At the PBEsol level, Cs$_{2}$GeCl$_{5}$I (I4mm) shows an elastic Debye temperature θ$_{D}$ of 133.7 K.
According to HSE06, Ga$_{2}$Ir (Immm) has an elastic Debye temperature θ$_{D}$ of 394.5 K.
According to PBEsol, CuAuPtTi (I-4m2) has an elastic Debye temperature θ$_{D}$ of 303.1 K.
At the PBEsol level, Ge2Si2C (R3m) shows an elastic Debye temperature θ$_{D}$ of 441.5 K.
According to PBEsol, RbNa2BN2 (I4/mmm) has an elastic Debye temperature θ$_{D}$ of 309.7 K.
At the PBEsol level, AlCdSbSe (R3m) shows an elastic Debye temperature θ$_{D}$ of 231.4 K.
According to LDA, BiCo (P6$_{3}$/mmc) has an elastic Debye temperature θ$_{D}$ of 293.0 K.
According to PBEsol, ZnRh$_{2}$Ge (P4/mmm) has an elastic Debye temperature θ$_{D}$ of 327.2 K.
According to PBEsol, LiAgGa2Te4 (I-42m) has an elastic Debye temperature θ$_{D}$ of 179.4 K.
At the HSE06 level, KRbAuBr3I (Pm) shows an elastic Debye temperature θ$_{D}$ of 108.6 K.
According to r2SCAN, Bi$_{2}$Ca$_{2}$Ba (P-3m1) has an elastic Debye temperature θ$_{D}$ of 175.2 K.
At the HSE06 level, AlCo$_{2}$Sc$_{2}$ (Immm) shows an elastic Debye temperature θ$_{D}$ of 361.5 K.
At the GAM level, TiSi$_{3}$C$_{4}$ (P3m1) shows an elastic Debye temperature θ$_{D}$ of 874.7 K.
According to HSEsol, In$_{2}$Ag$_{2}$SeTe$_{3}$ (C2) has an elastic Debye temperature θ$_{D}$ of 172.2 K.
Experimentally, Rh0.75Ru0.25 (alloy, Fm-3m) has a Debye temperature of 396.9 K (calorimetric, from 1.4 to 4.2 K data, low-temperature specific heat). According to LDA, Rh$_{3}$Ru (Pmmm) has an elastic Debye temperature θ$_{D}$ of 546.7 K.
At the vdW-DF-cx level, ZnAu$_{3}$ (P4/mmm) shows an elastic Debye temperature θ$_{D}$ of 132.4 K.
At the r2SCAN level, Ta3Au (P4/mmm) shows an elastic Debye temperature θ$_{D}$ of 241.3 K.
At the PBEsol level, RhKS$_{2}$ (R-3m) shows an elastic Debye temperature θ$_{D}$ of 366.5 K.
At the optB88-vdW level, KCsH$_{2}$ (R3m) shows an elastic Debye temperature θ$_{D}$ of 195.9 K.
According to PBEsol, InCsBr$_{3}$ (Imm2) has an elastic Debye temperature θ$_{D}$ of 83.57 K.
At the LDA level, CaSrNCl (P-3m1) shows an elastic Debye temperature θ$_{D}$ of 401.4 K.
At the PBEsol level, Mg$_{2}$Rb$_{2}$PSb (P4mm) shows an elastic Debye temperature θ$_{D}$ of 231.2 K.
At the PBEsol level, CaHfO3 (Imma) shows an elastic Debye temperature θ$_{D}$ of 530.3 K.
According to PBEsol, CdLiRbO$_{2}$ (C2/m) has an elastic Debye temperature θ$_{D}$ of 246.7 K.